Computed values

## gaseous GaMe2(SiCl3), name: dimethyl(trichlorosilyl)gallium
ωB97M-V//ωB97X-D3(BJ) results
Ga 4p share of the extra electron's orbital in the relaxed anion: 52 %
Ga 4s share of the extra electron's orbital in the relaxed anion: 14 %
C 2p share of the extra electron's orbital in the relaxed anion: 6 %
H 1s share of the extra electron's orbital in the relaxed anion: 5 %
Cl 3p share of the extra electron's orbital in the relaxed anion: 5 %
Si 3p share of the extra electron's orbital in the relaxed anion: 4 %